Simulation summary

According to r²SCAN, lithium zinc arsenide (space group No. 129) has a conduction-band effective mass of 0.42 m0. According to HSE06, K3Rb3OS2 (space group No. 42) has a conduction-band effective mass of 0.37 m0. At the r²SCAN level, Mg5Cd3S6Se2 (space group No. 156) shows a conduction-band effective mass of 0.27 m0. According to mBJ, PtTeO3 (space group No. 11) has a conduction-band effective mass of 0.80 m0. At the LDA level, CuK4TlO2S (space group No. 123) shows a conduction-band effective mass of 0.41 m0. At the r²SCAN level, Hf3SrBaS8 (space group No. 8) (remark: doubtful) shows a conduction-band effective mass of 0.71 m0. At the r²SCAN level, SrPbSe2 (space group P4/mmm) shows a conduction-band effective mass of 0.17 m0. According to PBEsol, Mg5SSe4 (space group No. 139) (remark: doubtful) has a conduction-band effective mass of 0.30 m0. At the BEEF-vdW level, SrLi2O2 (space group I41/amd) shows a conduction-band effective mass of 0.46 m0. At the HISS level, Ag2B2SeTe3 (space group No. 5) shows a conduction-band effective mass of 0.31 m0. According to LDA, Na2YBiTe3Se (space group Pm) (remark: doubtful) has a conduction-band effective mass of 0.19 m0. According to r²SCAN, PdK2O2 (space group No. 36) (remark: doubtful) has a conduction-band effective mass of 2.18 m0. According to r²SCAN, Ca2BaF6 (space group No. 71) has a conduction-band effective mass of 0.56 m0. At the r²SCAN level, MgCd2Sn2Te5 (space group I-4m2) shows a conduction-band effective mass of 1.45 m0. At the r2SCAN+rVV10 level, ZnAg2SiS2Se2 (space group No. 42) shows a conduction-band effective mass of 0.17 m0. At the SCAN+rVV10 level, InAl4P3Se3 (space group No. 25) shows a conduction-band effective mass of 0.37 m0.